Simulation summary

At the HSE06 ΔSCF on r2SCAN+rVV10 geometries level, a surface N atom (bonded to H and Si, and to Zr of the adsorbate; donating an H bond to N; level with the adsorbate-free surface's top heavy atom) beside the adsorbed product of the step N-Zr(C5H5)(NMe2)2* + NH3 → N-Zr(C5H5)(NH2)(NMe2)* + HNMe2 (earlier: ZrCp(NMe2)3 binds at N-H and loses NMe2 as HNMe2) on (0001)-oriented β-Si<sub>3</sub>N<sub>4</sub> with surface concentrations of 6.0 × 10¹⁴ NH<sub>2</sub>/cm² and 6.0 × 10¹⁴ NH/cm² (surface coverage 0.67 nm⁻²) (remark: its lab check passed, but had no case like this; the product may have lower forms) shows a N 1s BE (vs. E<sub>vac</sub> of the adsorbate-free surface, one-point calibration to experiment) of 400.30 eV and a XPS chemical shift of N 1s from the substrate component of -0.14 eV.